Simulation summary

Compound & Symmetry & Case & Theory & Remark & Surface energy [J/m²] \\
\hline
MgPrCsS₃ & Cmcm & (010) slab & r2SCAN+rVV10 & - & 0.31 \\
CrNdB₄ & Pbam & (041) slab & r²SCAN & - & 2.34 \\
Ru₃PaB & Pm3̄m & (210) slab & r²SCAN & - & 2.65 \\
perovskite lanthanum lutetium oxide & - & (121) slab & r²SCAN & - & 1.20 \\
La₂CaSe₄ & I4̄2d & (100) slab & r²SCAN & may be polar & 0.90 \\
Cu₂Nb₃Ti₂ & I4/mmm & (105) slab & r²SCAN & - & 2.21 \\
MgHfNbN3 & Imm2 & (103) surface & GGA-PBEsol & - & 1.40 \\
Ti5MoGa2H2 & P4/mmm & (110) surface & r²SCAN & - & 1.94 \\